According to harmonic phonons (r2SCAN+U, with PBEsol+U's Born charges), CaV2O4 (space group #4) has a minimum Γ-point optical phonon frequency using r2SCAN with a Hubbard U correction (imaginary modes negative) of 145 cm⁻¹, a highest Γ-point phonon frequency without LO-TO splitting (r2SCAN+U) of 599 cm⁻¹, a r2SCAN+U frequency of the lowest cell-doubling zone-boundary phonon (imaginary modes listed as negative) of 40 cm⁻¹, a largest imaginary phonon frequency (r2SCAN+U, reported as negative, 0 if none) of 0 cm⁻¹, a maximum phonon frequency ω_max calculated with r²SCAN+U of 666 cm⁻¹ and a centroid of the r2SCAN+U phonon DOS of 362 cm⁻¹. At the r2SCAN+U, harmonic level, CuBe2CoO4 (space group P-3m1) shows a minimum Γ-point optical phonon frequency using r2SCAN with a Hubbard U correction (imaginary modes negative) of 112 cm⁻¹, a highest Γ-point phonon frequency without LO-TO splitting (r2SCAN+U) of 980 cm⁻¹, a r2SCAN+U frequency of the lowest cell-doubling zone-boundary phonon (imaginary modes listed as negative) of 50 cm⁻¹, a largest imaginary phonon frequency (r2SCAN+U, reported as negative, 0 if none) of 0 cm⁻¹, a maximum phonon frequency ω_max calculated with r²SCAN+U of 984 cm⁻¹ and a centroid of the r2SCAN+U phonon DOS of 510 cm⁻¹. At the harmonic phonons (r2SCAN+U, with PBEsol+U's Born charges) level, Ca2FeMo3O12 (space group #88) (element: Fe) shows a minimum Γ-point optical phonon frequency using r2SCAN with a Hubbard U correction (imaginary modes negative) of 29 cm⁻¹, a highest Γ-point phonon frequency without LO-TO splitting (r2SCAN+U) of 916 cm⁻¹, a r2SCAN+U frequency of the lowest cell-doubling zone-boundary phonon (imaginary modes listed as negative) of 16 cm⁻¹, a largest imaginary phonon frequency (r2SCAN+U, reported as negative, 0 if none) of 0 cm⁻¹, a maximum phonon frequency ω_max calculated with r²SCAN+U of 916 cm⁻¹ and a centroid of the r2SCAN+U phonon DOS of 372 cm⁻¹. At the harmonic phonons (r2SCAN+U, with PBEsol+U's Born charges) level, Li2CrO3 (space group Cmc21) shows a minimum Γ-point optical phonon frequency using r2SCAN with a Hubbard U correction (imaginary modes negative) of 154 cm⁻¹, a centroid of the r2SCAN+U phonon DOS of 407 cm⁻¹, a vibrational zero-point energy at the r2SCAN+U level of 75.7 meV per atom and a maximum phonon frequency ω_max calculated with r²SCAN+U of 896 cm⁻¹. According to harmonic phonons (r2SCAN+U, with PBEsol+U's Born charges), Li3MoO4 (space group Pc) has a minimum Γ-point optical phonon frequency using r2SCAN with a Hubbard U correction (imaginary modes negative) of 106 cm⁻¹, a highest Γ-point phonon frequency without LO-TO splitting (r2SCAN+U) of 845 cm⁻¹, a r2SCAN+U frequency of the lowest cell-doubling zone-boundary phonon (imaginary modes listed as negative) of 73 cm⁻¹, a largest imaginary phonon frequency (r2SCAN+U, reported as negative, 0 if none) of 0 cm⁻¹, a maximum phonon frequency ω_max calculated with r²SCAN+U of 874 cm⁻¹ and a centroid of the r2SCAN+U phonon DOS of 375 cm⁻¹. According to harmonic phonons (r2SCAN+U, with PBEsol+U's Born charges), MnCr2O4 (space group Fd-3m) (element: Cr) has a minimum Γ-point optical phonon frequency using r2SCAN with a Hubbard U correction (imaginary modes negative) of 193 cm⁻¹, a highest Γ-point phonon frequency without LO-TO splitting (r2SCAN+U) of 683 cm⁻¹, a r2SCAN+U frequency of the lowest cell-doubling zone-boundary phonon (imaginary modes listed as negative) of 99 cm⁻¹, a largest imaginary phonon frequency (r2SCAN+U, reported as negative, 0 if none) of 0 cm⁻¹, a maximum phonon frequency ω_max calculated with r²SCAN+U of 683 cm⁻¹ and a centroid of the r2SCAN+U phonon DOS of 397 cm⁻¹.